Computed values

the gas-phase reaction TaBr5 + H2S → TaBr4(SH) + HBr was studied in ωB97M(2)//PBE0-D3(BJ) (remark: not checked against measurements; the barrier from the reactants' complex may be much higher), where its HTS − ΣH(separated reactants) at 298 K, one step equals 26.1 kJ/mol.

Within ωB97M(2)//PBE0-D3(BJ), the gas-phase reaction Si(OMe)3(StBu) → Si(OMe)3(SH) + Me2C=CH2 (remark: not checked against measurements) is found to have a one-step activation enthalpy at 298 K of 215.4 kJ/mol.

the gas-phase reaction Ti(OMe)3(OEt) → TiH(OMe)3 + MeCHO was studied in ωB97M-V//PBE0-D3(BJ) (remark: not checked against measurements; the saddle lies below the separated products), where its one-step activation enthalpy at 298 K equals 198.2 kJ/mol, its one-step Gibbs energy of the transition state relative to the reactants at 298 K and 1 bar equals 203 kJ/mol, its one-step Gibbs energy of the transition state relative to the reactants at 500 K and 1 bar equals 203 kJ/mol and its one-step Gibbs energy of the transition state relative to the reactants at 700 K and 1 bar equals 202 kJ/mol.

Within PBE0-D3(BJ)//ωB97X-D3(BJ), the gas-phase reaction SiCl3(CH2CH2CH3) + SiH(OSiH3)3 → SiHCl2(CH2CH2CH3) + SiCl(OSiH3)3 (second reactant: a molecular model of a hydride; surface modeled: silica) (remark: not checked against measurements) is found to have an enthalpy of activation at 298 K (singlet pathway, from separated reactants) of 154.7 kJ/mol.

the gas-phase reaction PH2(OH) → PH + H2O was studied in CCSD(T)//PBE0-D3(BJ) (remark: not checked against measurements; the products need a change of spin), where its one-step activation enthalpy at 298 K equals 271.8 kJ/mol.

Within r²SCAN-D4//ωB97X-D3(BJ), the vapor-phase conversion of WOCl4 and SiH(CH3)3 into WH(O)Cl3 and SiCl(CH3)3 by exchange of ligands (remark: not checked against measurements) is found to have an enthalpy of activation at 298 K (singlet pathway, from separated reactants) of 54.0 kJ/mol.

the gas-phase ligand exchange AlH(CH3)2 + SiH2I2 → Al(CH3)2I + SiH3I was studied in CCSD(T)//ωB97X-D3(BJ) (remark: not checked against measurements; its basis overbinds saddles with such heavy atoms, so the barrier is probably too low), where its enthalpy of activation at 298 K (singlet pathway, from separated reactants) equals -3.4 kJ/mol.

Within r²SCAN-D4//ωB97X-D3(BJ), the gas-phase reaction HfI4 + Si(OCH3)(OSiH3)3 → Hf(OSi(OSiH3)3)I3 + CH3I (second reactant: a molecular model of a methoxy group; surface modeled: silica) (remark: not checked against measurements; another of the model's groups binds in the highest saddle, which may lie too low) is found to have an enthalpy of activation at 298 K (singlet pathway, from separated reactants) of 114.3 kJ/mol.

the gas-phase reaction Ir(EtCp)(chd) + NH3 → Ir(NH2)(chd) + EtCpH (chd: 1,3-cyclohexadiene) was studied in PBE0-D3(BJ) (remark: not checked against measurements; the saddle lies below the separated products; the barrier from the reactants' complex may be much higher), where its HTS − ΣH(separated reactants) at 298 K, one step equals 150.0 kJ/mol and its entropy of the transition state relative to the separated reactants at 298 K and 1 bar, single step equals -152 J/(mol K).

Within r²SCAN-D4//ωB97X-D3(BJ), the gas-phase reaction RuO4 + Si(OH)(CH3)(OSiH3)2 → RuO3(OSi(CH3)(OSiH3)2)(OH) (second reactant: a molecular model of a silanol beside a methyl; surface modeled: a low-k organosilicate) (remark: not checked against measurements) is found to have an enthalpy of activation at 298 K (singlet pathway, from separated reactants) of 95.6 kJ/mol.

the gas-phase reaction HfI4 + C6H5OH → Hf(OC6H5)I3 + HI (second reactant: a molecular model of a phenolic hydroxyl; surface modeled: an oxidised carbon mask, or a resist) was studied in ωB97M-V//ωB97X-D3(BJ) (remark: not checked against measurements), where its enthalpy of activation at 298 K (singlet pathway, from separated reactants) equals 9.6 kJ/mol.

Within ωB97M-V//ωB97X-D3(BJ), the gas-phase reaction C6H5NH2 + SiH(OSiH3)3 → H2 + Si(OSiH3)3(NHC6H5) (second reactant: a molecular model of a hydride; surface modeled: silica) (remark: not checked against measurements) is found to have an enthalpy of activation at 298 K (singlet pathway, from separated reactants) of 138.4 kJ/mol.

Within PW6B95-D3(BJ)//ωB97X-D3(BJ), the gas-phase oxidative addition CoCp(CO) + CH4 → CoH(CH3)Cp(CO) (remark: the same calculation in ωB97M-V missed its lab check on activation energies) is found to have an enthalpy of activation at 298 K (singlet pathway, from separated reactants) of 96.6 kJ/mol.

the gas-phase proton-transfer reaction SiCl(CH3)3 + N2H4 → SiCl(CH3)2(NHNH2) + CH4 was studied in PBE0-D3(BJ)//ωB97X-D3(BJ) (remark: the same calculation in ωB97M-V missed its lab check on activation energies), where its enthalpy of activation at 298 K (singlet pathway, from separated reactants) equals 202.0 kJ/mol.

the GaF2 + CH3F abstraction channel of the gas-phase GaF3 + CH3 reaction was studied in ωB97M-V//ωB97X-D3(BJ) (remark: this method missed its lab check on activation energies), where its activation enthalpy at 298 K relative to the separated reactants on the doublet surface equals 114.3 kJ/mol.

Within ωB97M(2)//PBE0-D3(BJ), the gas-phase reaction TiF4 + H2S → TiF3(SH) + HF (remark: not checked against measurements; the saddle lies below the separated products; the barrier from the reactants' complex may be much higher) is found to have a HTS − ΣH(separated reactants) at 298 K, one step of 83.4 kJ/mol.

the gas-phase reaction SiH3(NsBu2) → SiH(NsBu2) + H2 was studied in PBE0-D3(BJ) (remark: the same calculation in ωB97M-V missed its lab check), where its one-step activation enthalpy at 298 K equals 234.6 kJ/mol and its ΔS^‡ for one step at 298 K, 1 bar equals -7 J/(mol K).

Within PBE0-D3(BJ), the gas-phase reaction Pb(OEt)4 → PbH(OEt)3 + MeCHO (remark: not checked against measurements) is found to have a one-step activation enthalpy at 298 K of 166.6 kJ/mol and a ΔS^‡ for one step at 298 K, 1 bar of -13 J/(mol K).

Within r²SCAN-D4//ωB97X-D3(BJ), the gas-phase protolysis SiH2Cl2 + HCl → SiHCl3 + H2 (remark: the same calculation in ωB97M-V missed its lab check on activation energies) is found to have an enthalpy of activation at 298 K (singlet pathway, from separated reactants) of 130.1 kJ/mol.

the gas-phase reaction GaMe2(NiPr2) → GaMe2(NHiPr) + propene was studied in r²SCAN-D4//PBE0-D3(BJ) (remark: not checked against measurements), where its one-step activation enthalpy at 298 K equals 260.1 kJ/mol.

the gas-phase reaction SiMe3(NHSiMe3) + H2O → SiMe2(NHSiMe3)(OH) + CH4 was studied in ωB97M-V//PBE0-D3(BJ) (remark: not checked against measurements; the barrier from the reactants' complex may be much higher), where its HTS − ΣH(separated reactants) at 298 K, one step equals 179.8 kJ/mol, its one-step Gibbs free energy barrier at 298 K and 1 bar relative to the separated reactants equals 229 kJ/mol, its one-step Gibbs free energy barrier at 500 K and 1 bar relative to the separated reactants equals 264 kJ/mol and its one-step Gibbs free energy barrier at 700 K and 1 bar relative to the separated reactants equals 299 kJ/mol.

Within PBE0-D3(BJ)//ωB97X-D3(BJ), the gas-phase protolysis Cu(Me-amd) + N2H4 → Cu(NH2NH) + HMe-amd (HMe-amd: N,N'-dimethylacetamidine, Me-amd: N,N'-dimethylacetamidinate) (remark: the same calculation in ωB97M-V missed its lab check on activation energies; the saddle lies below the separated products) is found to have an enthalpy of activation at 298 K (singlet pathway, from separated reactants) of -90.2 kJ/mol.

Within ωB97M-V//PBE0-D3(BJ), the gas-phase reaction BiH2(SMe) → BiH + MeSH (remark: not checked against measurements; the products need a change of spin) is found to have a one-step activation enthalpy at 298 K of 122.1 kJ/mol, a one-step Gibbs energy of the transition state relative to the reactants at 298 K and 1 bar of 121 kJ/mol, a one-step Gibbs energy of the transition state relative to the reactants at 500 K and 1 bar of 121 kJ/mol and a one-step Gibbs energy of the transition state relative to the reactants at 700 K and 1 bar of 121 kJ/mol.

Within ωB97M-V//ωB97X-D3(BJ), the gas-phase reaction MoO2Br2 + SiF(OH)(OSiH3)2 → MoO2(OSiF(OSiH3)2)Br + HBr (second reactant: a molecular model of a silanol beside a fluoride; surface modeled: silica) (remark: not checked against measurements) is found to have an enthalpy of activation at 298 K (singlet pathway, from separated reactants) of 35.5 kJ/mol.